DFT results

SrLaSbTe in #160; r2SCAN+rVV10 and r2SCAN; piezoelectric stress coefficient e_33 maximized over crystal orientation: 0.13 C/m2; effective d_33 along the optimum direction: 1.4 pC/N; largest shear piezoelectric modulus d: 2.8 pC/N; hydrostatic piezoelectric strain coefficient (magnitude): 0.2 pC/N; maximum g_33 over all directions: 9.0 mV m/N; max. coupling kt²: 0.1 %
BaMgNiF6 in #163; hybrid DFT (HSE06); ε_∞: 2.08; index of refraction (n): 1.44; double refraction: 0.003; below-gap reflectance: 0.033; α_el: 8.54 Å³ per formula unit
WMo3Te2Se6 in P3m1, at 300 K; r2SCAN+rVV10; cubic-to-harmonic force ratio in percent at classical thermal displacements: 12; 4ph percentage of the scattering rate of heat-carrying modes: 2; Wigner coherence term as a percentage of total κ_L: 0.00
double perovskite La2NiTiO6; r2SCAN+U; V/N: 12.2 Å³/atom
copper(I) dicyanamide in #63; r2SCAN+rVV10 and r2SCAN; frequency of the strongest IR mode: 2320 cm⁻¹; absolute infrared intensity of the most intense band: 3626 km/mol; total IR intensity: 4629 km/mol; highest polar LO phonon frequency: 2394 cm⁻¹
CaCrF4 in #140; r2SCAN+U; phonon free energy at 50 K: 49 meV/atom; phonon free energy at 100 K: 48 meV/atom; phonon free energy at 200 K: 36 meV/atom; phonon free energy at 298 K: 16 meV/atom; phonon free energy at 600 K: -86 meV/atom; phonon free energy at 1000 K: -279 meV/atom
CdZn4O5 in #119; DFT (r2SCAN); refractive index for light polarized perpendicular to the c axis: 2.271; refractive index for light polarized along the c axis: 2.284
molybdenum diarsenide in #12; DFT (r2SCAN); λ: 0.44; percentage of the electron-phonon coupling constant λ from the three lowest branches: 39 %; superconducting transition temperature: 0.67 K; superconducting Tc from anisotropic theory: 0.89 K; McMillan superconducting critical temperature: 0.76 K; Allen–Dynes T_c: 0.77 K [experimental value: superconducting temperature = 0.41 K]
SrGaAlS4 in #125, electron carriers; r2SCAN + SOC; (PF/τ)_max (300 K): 2.9 ×10¹⁰ W/(m K² s); (PF/τ)_max (600 K): 12 ×10¹⁰ W/(m K² s); (PF/τ)_max (900 K): 21 ×10¹⁰ W/(m K² s)
K2Na2CeO4 in #12, temp. 600 K; DFT (r2SCAN); lattice thermal conductivity: 2.1 W/m-K; κ_L (isotopically pure): 2.1 W/m-K; phonon thermal conductivity κ_ph in grains of size 100 nm: 1.8 W/m-K; lattice heat diffusivity: 0.95 mm²/s; volumetric heat capacity at constant volume: 2.25 MJ/(m³ K); anharmonic phonon line width in % of frequency (heat-capacity-weighted average): 7.4
AgScP2S6 in #163, electron carriers; HSE06 + SOC; Seebeck coefficient (1e+18 cm⁻³ doping, 300 K): -728 μV/K; Seebeck coefficient (1e+19 cm⁻³ doping, 300 K): -530 μV/K; Seebeck coefficient (1e+20 cm⁻³ doping, 300 K): -330 μV/K; Seebeck coefficient (1e+21 cm⁻³ doping, 300 K): -127 μV/K
GaSb3(PO4)6 in #146; DFT (r2SCAN); average on-site force constant of Ga: 293 N/m; average on-site force constant of Sb: 638 N/m; average on-site force constant of P: 1025 N/m; average on-site force constant of O: 376 N/m